DFT results

Task: estimate the DFT (PBE) result for a (110) slab of MgO (about 10 Å thick, with Zn for the outermost Mg).
Answer: electron affinity χ 4.44 eV

Task: estimate the MACE-MPA-0+D3(BJ) (machine-learned potential) result for HfZrBr4Cl4 (space group P2, no. 3).
Answer: cell volume per atom 30.1 Å³/atom

Task: estimate the r2SCAN meta-GGA result for a 2D sheet of TbLaTe6 (space group Amm2, no. 38) (2 layers) (remark: not the ground state).
Answer: magnetic moment 0.75 μ_B/atom

Q: What does rVV10 give for nitrogen on the oxygen site in alpha-SnO (space group P4/nmm, no. 129) (1 in 16)?
A: The D(E) averaged from about 0.4 eV below to about 0.4 eV above EF is 0.106 states/eV per atom.

Q: What does PBE+D3(BJ) give for Janus SnSSe (space group P3m1, no. 156)?
A: The cell volume per atom is 23.9 Å³/atom.

Experimentally, MoTe2 (P63/mmc) has an optical gap of 1.1 eV (monolayer, direct).
Task: estimate the DFT-LDA result for a 2D sheet of hexagonal MoTe2 (1 layer).
Answer: calculated band-gap energy 1.24 eV

Task: estimate the DFT (PBEsol) result for Fe2Co3Ga (space group P4/mmm).
Answer: cell volume per atom 11.3 Å³/atom

Task: estimate the rev-vdW-DF2 result for a neutral P-on-S antisite in BPS4 (space group I222) (under +2.4% of biaxial strain in the (001) plane, 36-atom cell).
Answer: net μ_spin per cell 1 μB and maximum site-projected spin moment 0.311 μB

Task: estimate the r2SCAN meta-GGA result for CrB-type CaSi (space group Cmcm).
Answer: D(E) averaged from about 0.2 eV below to about 0.2 eV above EF 0.398 states/eV per atom

Q: What does DFT (PBEsol) give for In2BPSb2(11-20) (space group P3m1, no. 156) (8.4 Å film)?
A: The electron affinity χ is 4.31 eV.

Task: estimate the DFT (PBEsol) result for cadmium on the zinc site in ilmenite ZnSnO3 (1 in 8).
Answer: a 5.343 Å, length of lattice vector c 14.14 Å, mean dopant-site bond length (CN = 6) 2.285 Å and relative change in volume per atom 1.756 %

Q: What does r2SCAN meta-GGA give for Mg2Sn2SiGeO10 (space group Cm)?
A: The cell volume per atom is 11.5 Å³/atom.